Calculated properties

orthorhombic HfO2 (hafnium oxide) (space group Pca2_1, orthorhombic), Hf-site Ti, net spin 0 μB at charge 0 and 1 μB at charge -1 | hybrid DFT (HSE06) (remark: such values missed their lab check) | 0 K emission peak width (FWHM) for capture of a CBM electron by the 0 charge state: 0.58 eV | PL band width W(0 K) for hole capture by the -1 state: 0.54 eV